Computed values

pristine (111) facet of Ni, ordered monolayer of the thiol C12H26S (R-SH → RS* + ½ H2, R = dodecyl), Γ = 4.81 molecules nm⁻², 1/cell
functional: rev-vdW-DF2
remark: this kind of calculation missed its lab check; such tilts were far too large
angle between the chain axis and the surface normal: 33 °